NiCr2Te4 in I41/amd, neutral Cr-on-Ni antisite, 28-atom cell
functional: DFT-PBEsol
density of states within about 0.4 eV of the Fermi level: 0.517 states/eV per atom
spin polarisation near the Fermi level: 27.44 %
net spin moment of the cell: 24.88 μB
largest spin moment on one atom: 3.402 μB

rubidium technetium fluoride Rb2TcF6 in P-3m1, no. 164, neutral vacant fluorine site, 27 atoms per supercell
functional: DFT-PBEsol
remark: doubtful: the average over energy may be far from the value at the Fermi level itself, and can even change the other way
density of states within about 0.4 eV of the Fermi level: 0.962 states/eV per atom

ordered Ta0.75Nb0.25C in R-3m, no. 166, substitutional nitrogen impurity at the carbon site (site 4 of 5), doped with 4.17% nitrogen
functional: HSE12
density of states within about 0.4 eV of the Fermi level: 0.251 states/eV per atom

Pd5AuAl6 intermetallic in P2/m, no. 10, neutral vacant aluminum site (next to 6 Al, 2 Au and 6 Pd), 24 atoms per supercell
functional: DFT (LDA)
density of states within about 0.4 eV of the Fermi level: 0.322 states/eV per atom

Pt13Ag3 in Amm2, Au substituting for Ag (next to 1 Ag and 11 Pt), 1 in 6
functional: DFT (r2SCAN)
density of states within about 0.4 eV of the Fermi level: 1.170 states/eV per atom

Co3Pd4Ni in P-6m2
functional: hybrid DFT (HSE06)
density of states within about 0.4 eV of the Fermi level: 0.428 states/eV per atom
spin polarisation near the Fermi level: -47.31 %
largest spin moment on one atom: 2.376 μB

Ti2Ta2AlC3 in P3m1
functional: hybrid DFT (HSE06)
density of states within about 0.4 eV of the Fermi level: 0.225 states/eV per atom
shear modulus (Hill average): 170.8 GPa
Young's modulus (Hill average): 408.0 GPa
elastic constant C11: 468.1 GPa
elastic constant C12: 113.9 GPa
elastic constant C13: 113.8 GPa

TiMo2TaSe8 in Pmm2, Bi substituting for Mo (site 2 of 2), 1 in 8
functional: r2SCAN+rVV10
density of states within about 0.4 eV of the Fermi level: 0.448 states/eV per atom

YPdZn in P31m, Sc substituting for Y, 1 in 9
functional: DFT (r2SCAN)
density of states within about 0.4 eV of the Fermi level: 0.630 states/eV per atom

trigonal barium disilicide in P-3m1, no. 164, neutral hydrogen interstitial, 27 atoms per supercell
functional: hybrid DFT (HSE06)
remark: doubtful
density of states within about 0.4 eV of the Fermi level: 0.195 states/eV per atom

silver arsenate in P-43n, no. 218, substitutional mercury impurity at the silver site, doped with 16.7% mercury
functional: hybrid DFT (HSE06)
density of states within about 0.4 eV of the Fermi level: 0.104 states/eV per atom

Pd13Pt2Au18 intermetallic in P1, no. 1, two dopants in close proximity
functional: hybrid DFT (HSE06)
density of states within about 0.4 eV of the Fermi level: 0.406 states/eV per atom

palladium tin phosphide Pd2SnP in Pnma, no. 62, substitutional sulfur impurity at the phosphorus site, 1/8 substitution
functional: DFT (r2SCAN)
density of states within about 0.4 eV of the Fermi level: 0.304 states/eV per atom

Ti6CrGa5 intermetallic in Immm, no. 71
functional: DFT (r2SCAN)
density of states within about 0.4 eV of the Fermi level: 0.736 states/eV per atom

nickel bismuth selenide Ni3Bi2Se2 in I213, no. 199, neutral nickel on the selenium site, 28 atoms per supercell
functional: DFT (r2SCAN)
density of states within about 0.4 eV of the Fermi level: 0.457 states/eV per atom

β1-Cu3Al in Fm-3m, no. 225, substitutional molybdenum impurity at the aluminum site, 1/8 substitution
functional: DFT (r2SCAN)
density of states within about 0.4 eV of the Fermi level: 0.336 states/eV per atom
spin polarisation near the Fermi level: -8.05 %
net spin moment of the cell: 2.627 μB
largest spin moment on one atom: 1.585 μB